Relaxed structures from a DFT study of the etch step (*Si)SiCl3 + Cl(g) → *Si• + SiCl4(g) (Cl• breaking the last Si-Si back bond; once the site has reacted with 2 Cl2) on Si0.5Ge0.5(100)-(2×1), with one Cl on each dimer atom

They can include metastable forms and reference structures, such as a clean host or a free molecule. Learned potentials proposed many of the starting structures, and made any amorphous part.

A slab (Cl10Ge28H16Si28), relaxed in r2SCAN+rVV10 with the first 32 atoms held:
82
Lattice="11.0667 0 0 0 11.0667 0 0 0 25" pbc="T T F"
H 3.596 0.844 6.008
H 9.13 0.837 6.005
H 4.705 1.918 6.013
H 10.255 1.961 6.027
H 0.814 3.578 6.035
H 6.37 3.603 6.013
H 1.926 4.693 6.019
H 7.489 4.716 6.039
H 9.122 6.337 6.039
H 3.593 6.367 6
H 4.722 7.495 6.027
H 10.248 7.492 6.04
H 0.82 9.111 6.042
H 6.348 9.117 6.04
H 1.931 10.231 6.012
H 7.464 10.232 6.009
Ge 2.767 0 6.954
Ge 8.3 0 6.954
Si 0 2.767 6.954
Ge 5.533 2.767 6.954
Ge 2.767 5.533 6.954
Si 8.3 5.533 6.954
Si 0 8.3 6.954
Si 5.533 8.3 6.954
Si 1.383 1.383 8.337
Ge 6.917 1.383 8.337
Si 4.15 4.15 8.337
Ge 9.683 4.15 8.337
Si 1.383 6.917 8.337
Si 6.917 6.917 8.337
Ge 4.15 9.683 8.337
Ge 9.683 9.683 8.337
Si 5.517 -0.001 9.696
Si 2.724 2.801 9.693
Si 0.054 5.504 9.719
Ge 5.533 5.535 9.712
Ge 2.745 8.277 9.733
Si 8.284 8.285 9.66
Ge 0.012 0.05 9.758
Ge 8.333 2.745 9.776
Ge 4.101 1.376 11.039
Si 6.934 4.166 11.05
Ge 9.673 6.9 11.011
Ge 6.905 9.665 11.048
Si 1.409 9.706 11.065
Si 9.737 1.42 11.209
Si 1.367 4.115 11.173
Ge 4.139 6.907 11.202
Ge 5.495 2.844 12.378
Si 8.309 5.498 12.373
Ge 11.012 8.406 12.386
Si 2.804 10.973 12.442
Ge 8.252 0.041 12.487
Si 5.616 8.271 12.511
Si 0.078 2.701 12.642
Ge 2.685 5.543 12.658
Si 6.935 6.784 13.784
Si 4.332 9.735 13.797
Si 9.564 9.665 13.805
Si 1.458 1.136 13.931
Ge 6.852 1.485 13.858
Ge 9.704 4.235 13.903
Ge 4.157 4.106 14.005
Ge 1.23 7.098 13.964
Ge 8.685 7.788 15.038
Si 5.142 0.46 15.12
Ge 7.764 3.357 15.125
Si 6.038 5.073 15.129
Ge 3.303 2.113 15.16
Si 10.492 6.117 15.183
Ge 2.846 8.516 15.207
Si 10.963 10.873 15.21
Cl 10.211 1.354 16.298
Cl 3.382 6.94 16.561
Cl 11.054 9.367 16.658
Cl 2.835 10.189 16.683
Cl 5.947 0.078 16.96
Cl 7.925 8.289 16.998
Cl 5.938 5.468 17.131
Cl 10.887 5.631 17.129
Cl 2.807 2.64 17.199
Cl 7.973 3.051 17.266

A slab (Cl10Ge28H16Si28), relaxed in r2SCAN+rVV10 with the first 32 atoms held:
82
Lattice="11.0667 0 0 0 11.0667 0 0 0 25" pbc="T T F"
H 3.596 0.844 6.008
H 9.13 0.837 6.005
H 4.705 1.918 6.013
H 10.255 1.961 6.027
H 0.814 3.578 6.035
H 6.37 3.603 6.013
H 1.926 4.693 6.019
H 7.489 4.716 6.039
H 9.122 6.337 6.039
H 3.593 6.367 6
H 4.722 7.495 6.027
H 10.248 7.492 6.04
H 0.82 9.111 6.042
H 6.348 9.117 6.04
H 1.931 10.231 6.012
H 7.464 10.232 6.009
Ge 2.767 0 6.954
Ge 8.3 0 6.954
Si 0 2.767 6.954
Ge 5.533 2.767 6.954
Ge 2.767 5.533 6.954
Si 8.3 5.533 6.954
Si 0 8.3 6.954
Si 5.533 8.3 6.954
Si 1.383 1.383 8.337
Ge 6.917 1.383 8.337
Si 4.15 4.15 8.337
Ge 9.683 4.15 8.337
Si 1.383 6.917 8.337
Si 6.917 6.917 8.337
Ge 4.15 9.683 8.337
Ge 9.683 9.683 8.337
Si 2.732 2.788 9.662
Si 0.03 5.537 9.687
Ge 5.535 5.537 9.72
Ge 2.758 8.28 9.729
Si 8.283 8.293 9.706
Si 5.542 11.043 9.704
Ge 11.06 0.041 9.762
Ge 8.322 2.751 9.775
Ge 4.113 1.358 11
Si 1.344 4.129 11.05
Si 6.944 4.177 11.066
Ge 9.702 6.915 11.064
Si 1.405 9.693 11.054
Ge 6.891 9.658 11.146
Si 9.688 1.398 11.208
Ge 4.173 6.945 11.21
Ge 5.566 2.74 12.35
Si 8.252 5.574 12.408
Si 2.726 11.046 12.394
Si 11.059 2.825 12.496
Ge 2.719 5.456 12.501
Ge 0.112 8.314 12.472
Ge 8.317 11.043 12.611
Si 5.528 8.34 12.66
Si 1.402 1.396 13.717
Ge 4.208 4.092 13.825
Ge 9.634 4.248 13.858
Si 6.936 6.866 13.921
Si 9.773 9.609 13.884
Si 4.091 9.84 13.901
Ge 6.842 1.419 13.967
Ge 1.428 6.861 14.01
Si 0.045 0.055 15.056
Ge 3.205 2.255 15.056
Ge 7.721 3.378 15.142
Si 5.964 5.05 15.094
Ge 8.849 7.765 15.12
Si 4.966 0.549 15.167
Si 10.575 6.001 15.182
Ge 3.085 8.182 15.383
Cl 5.254 8.058 16.057
Cl 9.881 1.188 16.218
Cl 1.305 10.275 16.451
Cl 2.483 2.754 17.031
Cl 5.287 5.095 17.03
Cl 5.364 0.209 17.144
Cl 10.856 5.38 17.104
Cl 8.447 8.354 17.164
Cl 7.965 3.222 17.298
Cl 2.446 7.61 17.39

A slab (Cl12Ge28H16Si28), relaxed in r2SCAN+rVV10 with the first 32 atoms held:
84
Lattice="11.0667 0 0 0 11.0667 0 0 0 25" pbc="T T F"
H 3.596 0.844 6.008
H 9.13 0.837 6.005
H 4.705 1.918 6.013
H 10.255 1.961 6.027
H 0.814 3.578 6.035
H 6.37 3.603 6.013
H 1.926 4.693 6.019
H 7.489 4.716 6.039
H 9.122 6.337 6.039
H 3.593 6.367 6
H 4.722 7.495 6.027
H 10.248 7.492 6.04
H 0.82 9.111 6.042
H 6.348 9.117 6.04
H 1.931 10.231 6.012
H 7.464 10.232 6.009
Ge 2.767 0 6.954
Ge 8.3 0 6.954
Si 0 2.767 6.954
Ge 5.533 2.767 6.954
Ge 2.767 5.533 6.954
Si 8.3 5.533 6.954
Si 0 8.3 6.954
Si 5.533 8.3 6.954
Si 1.383 1.383 8.337
Ge 6.917 1.383 8.337
Si 4.15 4.15 8.337
Ge 9.683 4.15 8.337
Si 1.383 6.917 8.337
Si 6.917 6.917 8.337
Ge 4.15 9.683 8.337
Ge 9.683 9.683 8.337
Si 2.719 2.79 9.663
Si 0.044 5.523 9.737
Ge 5.533 5.55 9.704
Ge 2.747 8.299 9.747
Si 8.287 8.276 9.682
Si 5.486 11.065 9.686
Ge 0.023 0.031 9.762
Ge 8.365 2.732 9.77
Ge 4.07 1.378 11.03
Si 6.99 4.202 10.993
Ge 6.787 9.589 11.021
Si 1.347 4.055 11.127
Ge 9.74 6.983 11.095
Si 1.436 9.74 11.117
Si 9.736 1.365 11.215
Ge 4.148 6.931 11.202
Ge 5.564 2.826 12.246
Si 8.31 5.559 12.355
Ge 8.2 10.986 12.359
Ge 2.711 5.46 12.522
Si 2.753 11.057 12.528
Si 5.52 8.301 12.649
Ge 0.118 8.436 12.581
Si 0.067 2.682 12.654
Ge 6.847 1.417 13.713
Ge 4.319 4.181 13.799
Ge 9.695 4.228 13.802
Si 9.473 9.635 13.825
Si 6.957 6.799 13.854
Ge 1.431 6.877 14.034
Si 4.15 9.816 13.964
Si 1.545 1.337 14.071
Ge 7.812 3.256 14.976
Cl 9.539 0.239 15.135
Si 5.16 0.551 15.119
Ge 3.472 2.361 15.069
Si 6.129 4.993 15.09
Ge 8.79 7.708 15.074
Si 10.562 5.994 15.155
Ge 3.108 8.139 15.445
Cl 5.297 7.963 15.998
Si 1.092 0.271 16.213
Cl 0.479 9.342 16.168
Cl 6.054 0.143 16.914
Cl 2.849 3.287 16.94
Cl 8.282 2.796 17.033
Cl 5.777 5.081 17.103
Cl 10.82 5.432 17.099
Cl 8.362 8.24 17.126
Cl 2.884 11.001 17.198
Cl 2.614 7.519 17.478
Cl 0.072 1.317 17.614

A slab (Cl12Ge28H16Si28), relaxed in r2SCAN+rVV10 with the first 32 atoms held:
84
Lattice="11.0667 0 0 0 11.0667 0 0 0 25" pbc="T T F"
H 3.596 0.844 6.008
H 9.13 0.837 6.005
H 4.705 1.918 6.013
H 10.255 1.961 6.027
H 0.814 3.578 6.035
H 6.37 3.603 6.013
H 1.926 4.693 6.019
H 7.489 4.716 6.039
H 9.122 6.337 6.039
H 3.593 6.367 6
H 4.722 7.495 6.027
H 10.248 7.492 6.04
H 0.82 9.111 6.042
H 6.348 9.117 6.04
H 1.931 10.231 6.012
H 7.464 10.232 6.009
Ge 2.767 0 6.954
Ge 8.3 0 6.954
Si 0 2.767 6.954
Ge 5.533 2.767 6.954
Ge 2.767 5.533 6.954
Si 8.3 5.533 6.954
Si 0 8.3 6.954
Si 5.533 8.3 6.954
Si 1.383 1.383 8.337
Ge 6.917 1.383 8.337
Si 4.15 4.15 8.337
Ge 9.683 4.15 8.337
Si 1.383 6.917 8.337
Si 6.917 6.917 8.337
Ge 4.15 9.683 8.337
Ge 9.683 9.683 8.337
Si 2.746 2.794 9.653
Ge 5.518 5.539 9.721
Si 0.031 5.575 9.666
Si 8.263 8.312 9.684
Si 5.543 11.033 9.737
Ge 0.005 0.027 9.762
Ge 8.348 2.703 9.769
Ge 2.734 8.286 9.757
Ge 4.055 1.324 11.029
Si 6.929 4.119 10.996
Si 1.432 4.242 10.987
Ge 9.68 6.954 11.017
Si 1.358 9.682 11.117
Si 9.737 1.367 11.232
Ge 4.15 6.946 11.232
Ge 6.93 9.649 11.192
Ge 5.574 2.687 12.31
Si 0.099 2.912 12.321
Si 8.259 5.528 12.261
Ge 11.06 8.339 12.53
Si 2.655 11.027 12.501
Ge 2.742 5.492 12.618
Si 5.525 8.311 12.662
Ge 8.409 10.97 12.712
Si 1.434 1.614 13.732
Ge 9.684 4.237 13.656
Ge 4.3 4.037 13.844
Si 6.902 6.691 13.753
Ge 6.858 1.343 13.901
Si 4.099 9.806 13.936
Ge 1.246 6.915 14.042
Si 9.709 9.471 14.163
Cl 10.733 1.401 14.888
Ge 7.9 3.24 14.965
Ge 3.296 2.259 15.11
Si 6.158 4.877 15.07
Ge 8.627 7.536 15.09
Si 5.015 0.509 15.169
Si 10.477 5.89 15.16
Cl 4.249 6.749 15.279
Ge 2.794 8.365 15.409
Si 10.617 9.976 16.335
Cl 1.417 10.829 16.638
Cl 0.028 5.041 16.914
Cl 7.561 7.997 16.933
Cl 8.479 2.942 17.023
Cl 5.481 0.072 17.11
Cl 2.782 2.866 17.114
Cl 5.875 4.948 17.108
Cl 10.866 8.22 17.37
Cl 9.221 10.976 17.4
Cl 3.074 8.399 17.566

A slab (Cl12Ge28H16Si28), relaxed in r2SCAN+rVV10 with the first 32 atoms held:
84
Lattice="11.0667 0 0 0 11.0667 0 0 0 25" pbc="T T F"
H 3.6 0.84 6.01
H 9.13 0.84 6.01
H 4.7 1.92 6.01
H 10.25 1.96 6.03
H 0.81 3.58 6.04
H 6.37 3.6 6.01
H 1.93 4.69 6.02
H 7.49 4.72 6.04
H 9.12 6.34 6.04
H 3.59 6.37 6
H 4.72 7.49 6.03
H 10.25 7.49 6.04
H 0.82 9.11 6.04
H 6.35 9.12 6.04
H 1.93 10.23 6.01
H 7.46 10.23 6.01
Ge 2.77 0 6.95
Ge 8.3 0 6.95
Si 0 2.77 6.95
Ge 5.53 2.77 6.95
Ge 2.77 5.53 6.95
Si 8.3 5.53 6.95
Si 0 8.3 6.95
Si 5.53 8.3 6.95
Si 1.38 1.38 8.34
Ge 6.92 1.38 8.34
Si 4.15 4.15 8.34
Ge 9.68 4.15 8.34
Si 1.38 6.92 8.34
Si 6.92 6.92 8.34
Ge 4.15 9.68 8.34
Ge 9.68 9.68 8.34
Si 2.741 2.793 9.645
Ge 5.537 5.523 9.708
Si 0.011 5.593 9.687
Si 8.283 8.306 9.687
Si 5.551 11.039 9.74
Ge 11.06 0.024 9.763
Ge 8.345 2.7 9.783
Ge 2.729 8.285 9.752
Ge 4.065 1.346 11.024
Si 6.924 4.112 11.022
Si 1.404 4.218 10.975
Ge 9.658 6.966 11.086
Si 1.333 9.663 11.109
Si 9.72 1.347 11.247
Ge 4.181 6.942 11.187
Ge 6.997 9.682 11.17
Si 0.077 2.881 12.325
Si 8.228 5.513 12.325
Ge 5.552 2.71 12.357
Si 2.679 11.001 12.427
Ge 2.747 5.492 12.538
Si 5.619 8.299 12.561
Ge 11.024 8.401 12.608
Ge 8.411 10.984 12.789
Si 1.465 1.568 13.665
Ge 9.673 4.199 13.697
Si 4.215 9.765 13.747
Si 6.898 6.741 13.826
Ge 4.252 4.104 13.859
Ge 1.291 6.872 13.943
Ge 6.835 1.366 13.967
Si 9.705 9.542 14.352
Cl 10.916 1.374 14.992
Ge 3.285 2.249 15.037
Ge 7.837 3.295 15.031
Si 4.948 0.469 15.13
Si 6.05 4.957 15.122
Si 10.557 5.866 15.131
Ge 8.714 7.479 15.138
Ge 2.808 8.407 15.072
Cl 1.882 10.154 16.032
Cl 3.846 7.461 16.688
Si 10.124 10.132 16.699
Cl 0.046 5.126 16.948
Cl 8.114 10.52 16.939
Cl 2.592 2.654 17.033
Cl 5.072 0 17.117
Cl 8.419 2.908 17.072
Cl 5.525 4.82 17.1
Cl 7.745 7.279 17.084
Cl 10.705 8.384 17.613
Cl 10.912 0.467 17.977

A slab (Cl12Ge28H16Si28), relaxed in r2SCAN+rVV10 with the first 32 atoms held:
84
Lattice="11.0667 0 0 0 11.0667 0 0 0 25" pbc="T T F"
H 3.6 0.84 6.01
H 9.13 0.84 6.01
H 4.7 1.92 6.01
H 10.25 1.96 6.03
H 0.81 3.58 6.04
H 6.37 3.6 6.01
H 1.93 4.69 6.02
H 7.49 4.72 6.04
H 9.12 6.34 6.04
H 3.59 6.37 6
H 4.72 7.49 6.03
H 10.25 7.49 6.04
H 0.82 9.11 6.04
H 6.35 9.12 6.04
H 1.93 10.23 6.01
H 7.46 10.23 6.01
Ge 2.77 0 6.95
Ge 8.3 0 6.95
Si 0 2.77 6.95
Ge 5.53 2.77 6.95
Ge 2.77 5.53 6.95
Si 8.3 5.53 6.95
Si 0 8.3 6.95
Si 5.53 8.3 6.95
Si 1.38 1.38 8.34
Ge 6.92 1.38 8.34
Si 4.15 4.15 8.34
Ge 9.68 4.15 8.34
Si 1.38 6.92 8.34
Si 6.92 6.92 8.34
Ge 4.15 9.68 8.34
Ge 9.68 9.68 8.34
Si 2.725 2.801 9.643
Si 0.021 5.546 9.726
Ge 5.537 5.536 9.714
Ge 2.725 8.296 9.741
Si 8.299 8.288 9.711
Si 5.578 11.028 9.679
Ge 11.043 0.038 9.767
Ge 8.33 2.727 9.781
Ge 4.186 1.409 10.902
Si 6.96 4.172 11.045
Si 1.32 4.078 11.078
Ge 9.72 6.978 11.13
Si 1.368 9.713 11.091
Ge 6.916 9.651 11.14
Si 9.648 1.337 11.246
Ge 4.162 6.954 11.18
Si 2.836 0.021 12.23
Ge 5.576 2.76 12.342
Si 8.269 5.551 12.384
Si 11.023 2.727 12.543
Ge 2.686 5.486 12.455
Si 5.558 8.324 12.615
Ge 0.045 8.449 12.641
Ge 8.258 11.015 12.71
Si 1.588 1.387 13.63
Ge 4.217 4.174 13.756
Si 4.135 9.865 13.756
Ge 9.618 4.211 13.853
Si 6.902 6.792 13.864
Ge 6.782 1.434 14.024
Ge 1.401 6.868 13.977
Si 9.576 9.604 14.185
Ge 3.241 2.378 14.975
Cl 1.275 10.819 14.961
Si 4.842 0.571 15.137
Si 5.93 5.048 15.093
Ge 7.693 3.398 15.163
Si 10.599 5.945 15.163
Ge 8.75 7.563 15.153
Ge 3.036 8.292 15.181
Cl 10.334 1.759 16.008
Cl 5.029 7.94 16.085
Si 9.728 10.87 16.196
Cl 7.741 10.914 16.679
Cl 2.437 2.815 16.927
Cl 5.208 5.018 17.015
Cl 4.736 0.143 17.14
Cl 11.025 5.389 17.078
Cl 2.038 8.572 17.065
Cl 8.177 7.589 17.247
Cl 7.95 3.284 17.315
Cl 10.586 10.193 17.9

A slab (Cl12Ge28H16Si28), relaxed in r2SCAN+rVV10 with the first 32 atoms held:
84
Lattice="11.0667 0 0 0 11.0667 0 0 0 27.5" pbc="T T F"
H 3.6 0.84 6.01
H 9.13 0.84 6.01
H 4.7 1.92 6.01
H 10.25 1.96 6.03
H 0.81 3.58 6.04
H 6.37 3.6 6.01
H 1.93 4.69 6.02
H 7.49 4.72 6.04
H 9.12 6.34 6.04
H 3.59 6.37 6
H 4.72 7.49 6.03
H 10.25 7.49 6.04
H 0.82 9.11 6.04
H 6.35 9.12 6.04
H 1.93 10.23 6.01
H 7.46 10.23 6.01
Ge 2.77 0 6.95
Ge 8.3 0 6.95
Si 0 2.77 6.95
Ge 5.53 2.77 6.95
Ge 2.77 5.53 6.95
Si 8.3 5.53 6.95
Si 0 8.3 6.95
Si 5.53 8.3 6.95
Si 1.38 1.38 8.34
Ge 6.92 1.38 8.34
Si 4.15 4.15 8.34
Ge 9.68 4.15 8.34
Si 1.38 6.92 8.34
Si 6.92 6.92 8.34
Ge 4.15 9.68 8.34
Ge 9.68 9.68 8.34
Si 2.741 2.794 9.645
Ge 5.537 5.522 9.709
Si 0.011 5.593 9.688
Si 8.283 8.307 9.686
Si 5.552 11.04 9.739
Ge 11.059 0.024 9.763
Ge 8.344 2.699 9.783
Ge 2.728 8.284 9.752
Ge 4.065 1.346 11.021
Si 6.924 4.111 11.022
Si 1.404 4.219 10.976
Ge 9.657 6.967 11.086
Si 1.33 9.661 11.108
Si 9.72 1.347 11.248
Ge 4.178 6.94 11.186
Ge 6.996 9.683 11.169
Si 0.075 2.883 12.327
Si 8.228 5.513 12.324
Ge 5.55 2.711 12.357
Si 2.678 11 12.422
Ge 2.747 5.492 12.537
Si 5.615 8.298 12.559
Ge 11.019 8.402 12.608
Ge 8.409 10.984 12.791
Si 1.465 1.569 13.663
Ge 9.672 4.201 13.702
Si 4.21 9.764 13.744
Si 6.895 6.74 13.824
Ge 4.25 4.104 13.858
Ge 1.286 6.873 13.943
Ge 6.833 1.366 13.967
Si 9.697 9.54 14.355
Cl 10.916 1.372 14.988
Ge 3.282 2.25 15.036
Ge 7.834 3.295 15.034
Si 4.943 0.469 15.128
Si 6.046 4.956 15.119
Si 10.552 5.87 15.134
Ge 8.705 7.479 15.146
Ge 2.802 8.406 15.069
Cl 1.873 10.153 16.022
Cl 3.836 7.463 16.687
Si 10.121 10.133 16.701
Cl 2.587 2.653 17.032
Cl 0.041 5.128 16.951
Cl 8.111 10.515 16.953
Cl 8.409 2.908 17.077
Cl 5.517 4.822 17.096
Cl 7.738 7.274 17.092
Cl 5.065 11.062 17.112
Cl 10.705 8.384 17.613
Cl 10.913 0.469 17.972

A slab (Cl13Ge28H16Si28, net moment 1 μB), relaxed in r2SCAN+rVV10 with the first 32 atoms held:
85
Lattice="11.0667 0 0 0 11.0667 0 0 0 27.5" pbc="T T F"
H 3.6 0.84 6.01
H 9.13 0.84 6.01
H 4.7 1.92 6.01
H 10.25 1.96 6.03
H 0.81 3.58 6.04
H 6.37 3.6 6.01
H 1.93 4.69 6.02
H 7.49 4.72 6.04
H 9.12 6.34 6.04
H 3.59 6.37 6
H 4.72 7.49 6.03
H 10.25 7.49 6.04
H 0.82 9.11 6.04
H 6.35 9.12 6.04
H 1.93 10.23 6.01
H 7.46 10.23 6.01
Ge 2.77 0 6.95
Ge 8.3 0 6.95
Si 0 2.77 6.95
Ge 5.53 2.77 6.95
Ge 2.77 5.53 6.95
Si 8.3 5.53 6.95
Si 0 8.3 6.95
Si 5.53 8.3 6.95
Si 1.38 1.38 8.34
Ge 6.92 1.38 8.34
Si 4.15 4.15 8.34
Ge 9.68 4.15 8.34
Si 1.38 6.92 8.34
Si 6.92 6.92 8.34
Ge 4.15 9.68 8.34
Ge 9.68 9.68 8.34
Si 2.742 2.791 9.646
Ge 5.537 5.523 9.708
Si 0.011 5.593 9.687
Si 8.281 8.308 9.687
Si 5.551 11.039 9.741
Ge 11.06 0.025 9.763
Ge 8.346 2.699 9.783
Ge 2.728 8.285 9.753
Ge 4.064 1.343 11.028
Si 6.924 4.11 11.02
Si 1.403 4.216 10.974
Ge 9.656 6.965 11.084
Si 1.332 9.664 11.109
Si 9.72 1.347 11.248
Ge 4.18 6.943 11.186
Ge 6.995 9.683 11.172
Si 0.077 2.881 12.326
Si 8.229 5.51 12.322
Ge 5.552 2.712 12.359
Si 2.679 10.996 12.433
Ge 2.749 5.489 12.536
Si 5.619 8.296 12.562
Ge 11.016 8.41 12.608
Ge 8.409 10.985 12.791
Si 1.466 1.569 13.666
Ge 9.674 4.201 13.698
Si 6.901 6.738 13.82
Si 4.221 9.764 13.757
Ge 4.253 4.106 13.863
Ge 1.281 6.867 13.93
Ge 6.835 1.369 13.968
Si 9.698 9.546 14.362
Cl 10.917 1.372 14.988
Ge 3.284 2.251 15.039
Ge 7.837 3.298 15.034
Si 4.948 0.473 15.136
Si 6.051 4.96 15.125
Si 10.552 5.871 15.136
Ge 8.708 7.482 15.139
Ge 2.786 8.416 15.068
Cl 1.874 10.152 16.039
Cl 3.667 7.351 16.728
Si 10.101 10.136 16.716
Cl 0.05 5.132 16.948
Cl 8.096 10.529 16.949
Cl 2.593 2.657 17.034
Cl 8.419 2.915 17.073
Cl 5.53 4.84 17.101
Cl 7.713 7.304 17.065
Cl 5.057 11.043 17.11
Cl 10.682 8.388 17.625
Cl 10.905 0.474 17.976
Cl 4.876 8.127 19.097

A slab (Cl13Ge28H16Si28, net moment 1 μB), relaxed in r2SCAN+rVV10 with the first 32 atoms held:
85
Lattice="11.0667 0 0 0 11.0667 0 0 0 27.5" pbc="T T F"
H 3.6 0.84 6.01
H 9.13 0.84 6.01
H 4.7 1.92 6.01
H 10.25 1.96 6.03
H 0.81 3.58 6.04
H 6.37 3.6 6.01
H 1.93 4.69 6.02
H 7.49 4.72 6.04
H 9.12 6.34 6.04
H 3.59 6.37 6
H 4.72 7.49 6.03
H 10.25 7.49 6.04
H 0.82 9.11 6.04
H 6.35 9.12 6.04
H 1.93 10.23 6.01
H 7.46 10.23 6.01
Ge 2.77 0 6.95
Ge 8.3 0 6.95
Si 0 2.77 6.95
Ge 5.53 2.77 6.95
Ge 2.77 5.53 6.95
Si 8.3 5.53 6.95
Si 0 8.3 6.95
Si 5.53 8.3 6.95
Si 1.38 1.38 8.34
Ge 6.92 1.38 8.34
Si 4.15 4.15 8.34
Ge 9.68 4.15 8.34
Si 1.38 6.92 8.34
Si 6.92 6.92 8.34
Ge 4.15 9.68 8.34
Ge 9.68 9.68 8.34
Si 2.74 2.794 9.644
Ge 5.538 5.523 9.708
Si 0.01 5.592 9.687
Si 8.284 8.305 9.688
Si 5.551 11.039 9.738
Ge 11.06 0.024 9.763
Ge 8.344 2.702 9.785
Ge 2.731 8.284 9.751
Ge 4.065 1.346 11.02
Si 6.922 4.114 11.027
Si 1.402 4.218 10.975
Ge 9.658 6.965 11.091
Si 1.336 9.663 11.106
Si 9.718 1.346 11.246
Ge 4.181 6.941 11.187
Ge 6.995 9.68 11.168
Si 0.074 2.88 12.324
Si 8.225 5.517 12.335
Ge 5.551 2.706 12.356
Si 2.679 11.003 12.421
Ge 2.75 5.488 12.534
Si 5.614 8.303 12.562
Ge 11.037 8.394 12.608
Ge 8.405 10.983 12.787
Si 1.462 1.565 13.66
Ge 9.668 4.192 13.703
Si 4.211 9.773 13.745
Si 6.878 6.738 13.836
Ge 4.246 4.095 13.856
Ge 1.313 6.876 13.95
Ge 6.83 1.364 13.968
Si 9.715 9.543 14.342
Cl 10.907 1.348 14.974
Ge 3.274 2.244 15.038
Ge 7.829 3.291 15.039
Si 4.942 0.471 15.137
Si 6.034 4.946 15.13
Si 10.583 5.851 15.124
Ge 8.735 7.467 15.103
Ge 2.825 8.411 15.085
Cl 1.87 10.144 16.038
Cl 3.906 7.507 16.69
Si 10.091 10.098 16.705
Cl 0.046 5.116 16.947
Cl 8.072 10.432 16.905
Cl 2.569 2.641 17.031
Cl 8.401 2.88 17.076
Cl 5.484 4.801 17.099
Cl 7.807 7.092 17.078
Cl 5.068 11.065 17.117
Cl 10.692 8.361 17.616
Cl 10.849 0.455 17.963
Cl 6.7 8.256 19.233

A slab (Cl13Ge28H16Si28, net moment 1 μB), relaxed in r2SCAN+rVV10 with the first 32 atoms held:
85
Lattice="11.0667 0 0 0 11.0667 0 0 0 27.5" pbc="T T F"
H 3.6 0.84 6.01
H 9.13 0.84 6.01
H 4.7 1.92 6.01
H 10.25 1.96 6.03
H 0.81 3.58 6.04
H 6.37 3.6 6.01
H 1.93 4.69 6.02
H 7.49 4.72 6.04
H 9.12 6.34 6.04
H 3.59 6.37 6
H 4.72 7.49 6.03
H 10.25 7.49 6.04
H 0.82 9.11 6.04
H 6.35 9.12 6.04
H 1.93 10.23 6.01
H 7.46 10.23 6.01
Ge 2.77 0 6.95
Ge 8.3 0 6.95
Si 0 2.77 6.95
Ge 5.53 2.77 6.95
Ge 2.77 5.53 6.95
Si 8.3 5.53 6.95
Si 0 8.3 6.95
Si 5.53 8.3 6.95
Si 1.38 1.38 8.34
Ge 6.92 1.38 8.34
Si 4.15 4.15 8.34
Ge 9.68 4.15 8.34
Si 1.38 6.92 8.34
Si 6.92 6.92 8.34
Ge 4.15 9.68 8.34
Ge 9.68 9.68 8.34
Si 2.741 2.793 9.646
Ge 5.536 5.524 9.708
Si 0.012 5.591 9.687
Si 8.282 8.306 9.686
Si 5.551 11.039 9.74
Ge 11.06 0.024 9.762
Ge 8.345 2.7 9.783
Ge 2.73 8.283 9.752
Ge 4.064 1.346 11.025
Si 6.924 4.113 11.021
Si 1.404 4.217 10.978
Ge 9.655 6.963 11.083
Si 1.334 9.663 11.107
Si 9.723 1.349 11.246
Ge 4.18 6.941 11.189
Ge 6.995 9.681 11.171
Si 0.076 2.883 12.33
Si 8.228 5.513 12.326
Ge 5.551 2.713 12.356
Si 2.677 11.001 12.427
Ge 2.748 5.49 12.542
Si 5.617 8.298 12.563
Ge 11.026 8.395 12.6
Ge 8.411 10.987 12.785
Si 1.466 1.57 13.669
Ge 9.671 4.201 13.702
Si 4.212 9.765 13.748
Si 6.898 6.74 13.827
Ge 4.253 4.102 13.865
Ge 1.286 6.87 13.946
Ge 6.834 1.368 13.962
Si 9.705 9.534 14.344
Cl 10.911 1.373 14.992
Ge 3.288 2.245 15.042
Ge 7.835 3.293 15.036
Si 4.952 0.464 15.131
Si 6.051 4.958 15.127
Si 10.551 5.866 15.14
Ge 8.709 7.482 15.146
Ge 2.806 8.402 15.073
Cl 1.879 10.159 16.033
Cl 3.831 7.463 16.697
Si 10.206 10.132 16.688
Cl 8.162 10.546 16.864
Cl 2.603 2.65 17.039
Cl 0.043 5.12 16.952
Cl 8.411 2.9 17.075
Cl 5.537 4.84 17.106
Cl 7.729 7.335 17.084
Cl 5.11 11.051 17.107
Cl 10.715 8.377 17.614
Cl 10.931 0.468 17.988
Cl 7.68 10.335 19.537
